Computed values

Si (silicon) (space group Fd-3m), Ta interstitial at the interstitial-type Frank partial dislocation, Burgers vector 1/3⟨111⟩, line along ⟨110⟩, fault plane (111), core structure: 5/7 ring, with every atom fourfold, one defect per 15.4 Å of line by dielectric-dependent r2SCAN hybrid on r2SCAN geometries (remark: the same calculation in r2SCAN missed its lab check) => E_b to the dislocation (q = 0, E_b > 0 attractive) 1.53 eV
SiC (space group P63mc), Cu on Si's site at the C core of the basal 90° Shockley partial, 4H polytype, Burgers vector 1/3⟨1-100⟩, line along ⟨11-20⟩, glide plane (0001), core structure: glide set, with the double-period reconstruction, one defect per 12.3 Å of line by dielectric-dependent r2SCAN hybrid on r2SCAN geometries (remark: the same calculation in r2SCAN missed its lab check in Si) => E_b to the dislocation (q = -1, E_b > 0 attractive) 1.59 eV
GaAs (gallium arsenide) (space group F-43m), Cu interstitial at the As-core Lomer dislocation, Burgers vector 1/2⟨110⟩, line along ⟨110⟩, glide plane (001), core structure: 5/7 ring, one defect per 16.0 Å of line by r²SCAN (remark: this method missed its lab check in Si; includes the potential of a charged line, which depends on the cell; the crystal between the cell's cores is strongly sheared) => E_b to the dislocation (q = +1, E_b > 0 attractive) 0.15 eV
GaN (gallium nitride) (space group P6_3mc), Ti substituting for Ga at a c-type threading screw dislocation (TSD), Burgers vector [0001], line along [0001], lowest core structure found, one defect per 10.4 Å of line by dielectric-dependent r2SCAN hybrid on r2SCAN geometries (remark: the same calculation in r2SCAN missed its lab check in Si) => E_b to the dislocation (q = +1, E_b > 0 attractive) 1.00 eV
W (space group Im-3m), Cu on W's site at the 1/2⟨111⟩ 71° mixed dislocation, Burgers vector 1/2⟨111⟩, line along ⟨111⟩, glide plane (110), one defect per 8.2 Å of line by RPBE on PBEsol geometries (remark: the same calculation in r2SCAN missed its lab check) => defect–dislocation interaction energy, with attraction counted as positive 1.16 eV